Simulation summary

r²SCAN+rVV10 gives TlLi₂CsCl₄ (P-4m2, No. 115) a magnetic moment of 0.00 μB/atom.

DFT-r2SCAN gives ilmenite sodium metabismuthate (R-3, No. 148) a bulk modulus of 68 GPa.

r²SCAN+rVV10, averaged at 300 K gives beta-indium(II) selenide a mean hole mass of 0.32 mₑ. Experiment gives InSe (hexagonal) a hole mass of 0.5 m_e (in the basal plane).

r²SCAN+rVV10 gives Zr2CdTe (Fm-3m) a formation energy of -0.26 eV/atom.